DFT results

When the reaction Cl* + H* → HCl(g) (recombinative desorption) at facing atoms of two dimer rows (Si-Cl and Si-H) on (001)-(2×1) surface of Si, clean away from the reaction site (lateral cell area of 2.36 nm²) is calculated with transition-state theory on HSE06-D3(BJ)//r²SCAN+rVV10 (remark: r2SCAN+rVV10 missed its lab check on barriers; a spin crossing wasn't calculated; a state with two lone dangling bonds may have a lower, spin-polarized form; the products lie above the transition state), the common logarithm of the reaction rate constant over the barrier (s⁻¹) at T = 400 °C is -2.4, the common logarithm of the reaction rate constant over the barrier (s⁻¹) at T = 600 °C is 1.3, the common logarithm of the reaction rate constant over the barrier (s⁻¹) at T = 800 °C is 3.7 and the common logarithm of the reaction rate constant over the barrier (s⁻¹) at T = 1000 °C is 5.3.